First-principles data

We ran rev-vdW-DF2 on the reaction Ru(C6H6)(chd)* → Ru(chd)* + C6H6* on Ru(0001) precovered with 7.5 O per nm² (1.59 nm² cell, chd: 1,3-cyclohexadiene) (remark: this method missed its lab check on clean surfaces' barriers; any barrier to entering the layer is left out; DFT didn't follow the whole path; the saddle is mainly another motion than the bond's breaking) and found that its energy of the transition state relative to the gas-phase reactant is -0.22 eV. We ran rev-vdW-DF2 on the reaction MoO2Cl2* → MoO2Cl* + Cl* on Mo(110) precovered with 7.1 NH per nm² (1.12 nm² cell) (remark: this method missed its lab check on clean surfaces' barriers; the layer has a lower arrangement that the search missed; the layer rearranges into a higher form than its reference, and a lower one may exist; the search may have missed a lower arrangement of the layer) and found that its energy of the transition state relative to the gas-phase reactant is -4.16 eV and its energy of the transition state less that on the clean surface, both relative to the gas is 0.33 eV. When the reaction Rh(cod)(Cp)* → Rh(cyclo[CCHCHCHCH])(cod)* + H* on Rh(111) precovered with 5.7 NH per nm² (1.57 nm² cell, cod: 1,5-cyclooctadiene) is calculated with optB88-vdW//rev-vdW-DF2 (remark: the same calculation in rev-vdW-DF2 missed its lab check on clean surfaces' barriers; any barrier to entering the layer is left out), the energy of the transition state relative to the gas-phase reactant is -0.28 eV.